Calculated properties

When La3BiIn4O12 [Pm] is calculated with r2SCAN0 (remark: doubtful: it includes the strain energy of another functional's geometry), the enthalpy of mixing ΔH_mix from the Pnma end members BiInO3 and LaInO3 is 2.737 meV/atom.